According to HSE06, Cd2SnGeO6 [R3] (at 4 GPa) has a computed bandgap of 3.14 eV.
At the LDA level, KLiTe [P4/nmm] (remark: doubtful) shows a mh* (harmonic average over directions) of 0.582 m0.
At the GGA-PBEsol level, LaAlO3 [I4/mcm] (+4.5% shear strain between [110] and [001]) shows a strain energy Es of 8.540 meV atom⁻¹ and a shearing stress of 6.278 GPa.
According to r²SCAN, hexagonal GaN (+1.5% uniaxial strain along [11-20], other dimensions held) has a direction-averaged optical dielectric constant of 5.491 and a directionally averaged long-wavelength refractive index of 2.343. In experiments on unstrained GaN (P63mc), the electronic permittivity is 5.35. In experiments on unstrained GaN (wurtzite, P63mc), the refractive index is 2.5.
At the GGA-PBEsol level, ZrTi3Si8 [C222] (+2% uniaxial strain along [100], other dimensions held) shows an average distance from each atom to its closest neighbor of 2.547 Å, a shortest Si–neighbor distance in the first coordination shell of 2.518 Å and a longest Si bond length in the first coordination shell of 3.327 Å.
At the GGA-PBE level, ordered CsCdCl1.5Br1.5 [P-6m2] (+3% biaxial strain in the (10-10) plane, other dimensions held) shows an average distance from each atom to its closest neighbor of 2.963 Å, a shortest Cl–neighbor distance in the first coordination shell of 2.678 Å and a longest Cl bond length in the first coordination shell of 2.688 Å.
According to GGA-PBEsol, cadmoselite (CdSe) has a calculated density of 5.611 g/cm³, an average distance from each atom to its closest neighbor of 2.638 Å, a cell length a of 4.312 Å, a unit-cell parameter c of 7.036 Å and a mean Se-site bond distance (CN = 4) of 2.640 Å. When it is measured, the density is 5.673 g/cm³ (cadmoselite, hexagonal, 298 K, X-ray cell volume) and a = 6.05 Å.
At the GGA-PBEsol level, PdAuSn4Sb4 [C222] (-1.2% uniaxial strain along [010]) shows a σ (uniaxial, tension positive) of -0.907 GPa.
At the GGA-PBE level, WZ InP shows a Voigt–Reuss–Hill shear modulus of 31.33 GPa, a VRH-averaged elastic modulus E of 80.07 GPa, an elastic tensor component C11 of 105.4 GPa, an elastic tensor component C12 of 42.65 GPa and an elastic tensor component C13 of 30.93 GPa. In experiments on InP (F-43m), the Young's modulus is 86 GPa. In experiments on InP (zincblende, F-43m), the shear modulus is 36.5 GPa (isotropic polycrystal average).
According to WC, YLuO3 [R32] (remark: doubtful: it includes the strain energy of another functional's geometry) has a ΔHf of -3.60 eV/atom.
According to GGA-PBE, ordered Ge0.75Sn0.25Te [P4/mmm] has a computed bandgap of 0.00 eV.
According to r²SCAN, W2MoReS8 [Imm2] (remark: doubtful: it includes the strain energy of another functional's geometry) has a ΔHf of -0.77 eV/atom.